Computed values

Crystal  Symmetry  Case  Functional  Remark  Result  measured
CuInTe2  I-42d  -  HISS+SOC  -  calculated energy band gap 1.04 eV  band gap 0.95 eV (chalcopyrite, 298 K)
Cu1 P3 Si2  No. 44  -  HSE  -  calculated energy band gap 0.31 eV  -
calcium nickel nitride (Ca2NiN2)  No. 12  -  GGA-PBEsol  without LO-TO splitting  highest Γ-point phonon frequency 681 cm⁻¹  -
barium cobalt germanide (Ba2CoGe)  No. 8  -  GGA-PBEsol  doubtful  magnetic moment per atom 0.12 μ_B/atom  -
HfGe2  Cmcm  +2% uniaxial strain along [001]  rev-vdW-DF2  without LO-TO splitting  highest Γ-point phonon frequency 207 cm⁻¹  -
Cd5 S1 Te4  No. 160  -  DD-r2SCANH  -  calculated minimum direct band gap 1.424 eV  -
strontium bismuth oxide (SrBi2O4)  No. 166  -  CHGNet 0.3.0+D3(BJ) (machine-learned potential)  -  V/N 18.4 Å³ per atom  -
PbGe2Te3  Cm  -  rev-vdW-DF2  -  bulk modulus B_0 31 GPa  -
manganese germanide (Mn3Ge)  No. 194  -  PBEsol+SOC  -  magnetic moment per atom 1.10 μ_B/atom  Mn3Ge (D0_22, I4/mmm): saturation moment per atom 0.23 μB (298 K, composition Mn3.4Ge)
Mg4 Nb1 O1 S4  No. 8  -  r²SCAN  -  mean nearest-neighbour (NN) distance of oxygen for a coordination number of 6 2.310 angstrom; mean nearest-neighbour (NN) distance of sulfur for a coordination number of 6 2.581 angstrom  -
Mg4LaY  F-43m  -  PET-OMAD-S (machine-learned potential)  -  V/N 26.3 Å³ per atom  -
K2Na2ZrSe4  C2/m  -  GGA-PBEsol  doubtful  average electronic part of the relative permittivity 5.860; orientationally averaged refractive index in the long-wavelength limit 2.421  -
ScSe2  C2/m  -  r²SCAN  -  V/N 21.6 Å³ per atom  -
B2 RuAl  -  uniaxial [111] strain of -4.5%, laterally clamped  GGA-PBEsol  -  (ρλ)_ab 5.433 10⁻¹⁶ Ω m²; product of resistivity and electron mean free path along the c direction 5.367 10⁻¹⁶ Ω m²; energy difference ΔE with respect to the unstrained lattice 38.88 meV atom⁻¹; uniaxial tensile stress (negative in compression) -22.62 GPa  -
cesium mercury indium bromide (CsHgInBr6)  No. 149  -  PET-MAD-S 1.6 (machine-learned potential)  -  heat of formation -1.22 eV per atom  -
manganese zinc selenide (MnZn3Se4)  No. 111  -  HISS  -  calculated energy band gap 2.89 eV  -